Calculated properties

hexagonal gallium mononitride (GaN) (No. 186), perfect screw dislocation on the (0001) basal plane, Burgers vector 1/3⟨11-20⟩, line along ⟨11-20⟩, core structure: glide set, reconstructed with a double period, dipole array with cores 16 Å apart by HSE06 on r²SCAN geometries (remark: the same calculation in r2SCAN missed its lab check) => dislocation core energy difference from the r2SCAN lowest-energy core reconstruction 0.214 eV/Å